DFT results

* iron nickel germanide (FeNi2Ge3) (space group Pnma), (021) surface plane: DFT-PBEsol work function Φ 4.6 eV
* zirconium zinc nitride (Zr2ZnN) (space group Cmcm), (150) surface plane: DFT-r2SCAN work function Φ 3.5 eV
* hafnium tantalum carbide (HfTa2C2) (space group R-3m), (01-18) surface plane: DFT-r2SCAN work function Φ 3.6 eV
* Ni2In-type MnNiGe(0001): DFT-r2SCAN work function Φ 3.8 eV
* nickel gallium arsenide (Ni3Ga2As) (space group Pnma), (120) surface plane, without spin polarization: DFT-PBEsol work function Φ 4.7 eV
* LaCd2 (space group P6/mmm), (10-11) surface: DFT-r2SCAN work function Φ 3.4 eV
* Ba-Mg-Pb compound BaMgPb (space group P4/nmm), (001) surface plane: DFT-r2SCAN work function Φ 1.7 eV
* tungsten beryllium carbide (W2Be2C3) (space group P63/mmc), (0001) surface plane: DFT-r2SCAN work function Φ 3.4 eV